First-principles data

interstitial H in a non-crystalline In-Sn-Zn mixed oxide (In:Sn:Zn = 4:1:1 by moles of metal), sample #1, 150 atoms by r2SCAN + transition-state theory (remark: a learned potential made the glass; the activation energy is too high, to judge by measurements on In-Ga-Zn oxides) => log10 of the defect's diffusivity in cm²/s (charge +1, at 100 °C) -14.9, log10 of the defect's diffusivity in cm²/s (charge +1, at 200 °C) -12.1, log10 of the defect's diffusivity in cm²/s (charge +1, at 300 °C) -10.3, log10 of the defect's diffusivity in cm²/s (charge +1, at 400 °C) -9.1
baddeleyite-type HfO2, Ca replacing Hf neighboring an interstitial Cu atom, charge +2, spin 1/2, about C1 symmetry, nucleus: Hf with 7 O at 2.07 to 2.18 Å, 2.07 Å from the atom with the most spin by PBEsol on HSE06 geometries => net spin on the atom (in its Voronoi cell) -0.012 electrons
amorphous Ga-Zn mixed oxide with a molar Ga-to-Zn ratio of 1:1, O atom (bonded to 2 Ga and 1 Zn; 2.67 Å from the defect) at interstitial H (charge +1; as a hydroxyl; nearest metals Ga at 2.4 Å, Ga at 2.5 Å, Zn at 2.8 Å, Zn at 2.8 Å and Ga at 3.0 Å) by DFT-r2SCAN (remark: such values missed their lab check; a learned potential made the glass) => quadrupole coupling C_Q of ¹⁷O 5.17 MHz, field-gradient asymmetry η 0.28
a-InGaZnO (In:Ga:Zn = 1:2:1), Ga atom (neighbours O at 1.84, 1.89, 1.94, 2.04 and 2.04 Å; nearest metal Zn at 2.83 Å; 4.02 Å from the defect) at an O vacancy with one H 2.0 Å away (charge 0; as H on metal; the missing O was bonded to 2 Ga and 1 Zn; the metals nearest to the vacant site are Ga at 1.6 Å, Zn at 2.1 Å, Ga at 2.3 Å, Ga at 3.1 Å and Zn at 3.1 Å) by LAK on r2SCAN geometries (remark: a learned potential made the glass; this form is never the stable one in HSE06) => net s spin on the atom (in its PAW sphere) 0.001 electrons, net p spin on the atom (in its PAW sphere) 0.002 electrons, net d spin on the atom (in its PAW sphere) 0.001 electrons
amorphous In-Zn oxide (In:Zn = 5:1), In atom (bonded to 5 O; 2.77 Å from the defect) at interstitial H (charge +1; as a hydroxyl; nearest metals In at 2.6 Å, In at 2.8 Å, In at 2.9 Å, In at 2.9 Å and In at 3.1 Å) by DFT-r2SCAN (remark: such values missed their lab check, which had only other elements; a learned potential made the glass) => quadrupole coupling C_Q of ¹¹⁵In 316 MHz, field-gradient asymmetry η 0.74
reaction of SiH(CH3)3 with CH3SH to form Si(CH3)3(SCH3) and H2 in the gas phase by ωB97M-V//ωB97X-D3(BJ) (remark: this method missed its lab check on activation energies) => activation enthalpy at 298 K (from separated reactants, singlet path) 184.2 kJ/mol
2H-MoSe2 (P63/mmc) with Cl on 6.25% of the Se sites (2.0×10²¹ cm⁻³), bulk layered crystal, periodic array of neutral dopants, at the undoped r2SCAN+rVV10 lattice, site symmetry 3m, no spin-orbit coupling by TASK on r2SCAN+rVV10 geometries (remark: not checked against measurements; another form is close in energy, and other methods may prefer it; its carriers are neither clearly free nor bound) => magnetic moment per dopant 0.98 μB, magnetic moment on Cl 0.04 μB, magnetic moment on Cl's neighbors 1.26 μB
diamond (C), N on a lattice site neighboring S on a lattice site, charge +2, spin 1/2, about C3v symmetry, nucleus: C with 4 C at 1.53 to 1.55 Å, 3.17 Å from the atom with the most spin, mean of 6 alike by DFT-HSE06 => isotropic ¹³C hyperfine coupling a 6.76 MHz, axial ¹³C hyperfine coupling b (A∥ = a + 2b) 0.84 MHz, net spin on the atom (in its Voronoi cell) 0.005 electrons, net s spin on the atom (in its PAW sphere) 0.001 electrons, net p spin on the atom (in its PAW sphere) 0.002 electrons
the gas-phase ligand exchange Cu(acac)2 + AlI3 → Cu(acac)I + Al(acac)I2, acac: acetylacetonate by PBE0-D3(BJ)//ωB97X-D3(BJ) (remark: not checked against measurements) => reaction enthalpy at 298 K -144.5 kJ/mol
pristine W(110), C atom (bonded to 3 H and C; 2.8 Å above the adsorbate-free surface's top heavy atom) of intact adsorbed ZnEt2, adsorbate coverage of 0.88 per nm² by PBEsol ΔSCF on r2SCAN+rVV10 geometries (remark: its lab check passed, but had no case like this; at best metastable, as a reacted form is lower) => core-level C 1s binding energy (from the Fermi level, calibrated to one measured line) 284.38 eV
a-InGaZnO (In:Ga:Zn = 2:1:3), Zn atom (bonded to 4 O; 3.14 Å from the defect) at an O vacancy holding one H (charge -1; as H on metal; the missing O was bonded to 2 In and 1 Ga; nearest metals Ga at 2.0 Å, In at 2.4 Å, In at 2.4 Å, Zn at 3.1 Å and Ga at 3.1 Å) by DFT-r2SCAN (remark: such values missed their lab check; a learned potential made the glass; it may ionize in a larger cell; metals trap two of the electrons, and in HSE06 such forms are almost never as stable as charge +1; includes a lasting rearrangement of the glass) => quadrupole coupling C_Q of ⁶⁷Zn 19.1 MHz, field-gradient asymmetry η 0.45
amorphous In-Zn mixed oxide with a molar In-to-Zn ratio of 2:1, O atom (bonded to 2 In and 2 Zn at 2.04 to 2.11 Å), pristine structure from quench run 4 by r2SCAN with semicore states (remark: such values missed their lab check; a learned potential made the glass) => quadrupole coupling C_Q of ¹⁷O 2.04 MHz